{"formula": "Ag2Cs2PaTe4", "sg": "C2/m", "xc": "r2SCAN+rVV10 shifted to the HSE06 gap", "refractive index at 589 nm normal to the ab plane": 2.70, "refractive index n at 3° from [010] (λ = 589 nm)": 2.98, "n(589 nm) at 3° from the a axis": 3.12}
{"formula": "ZrTi2H4", "sg": "Fd-3m", "xc": "r2SCAN meta-GGA", "plasma energy ħω_p [eV]": 0.77, "square root of the mean-square Fermi velocity [×10⁵ m/s]": 2.71, "ρ0λ product [×10⁻¹⁶ Ω m²]": 250}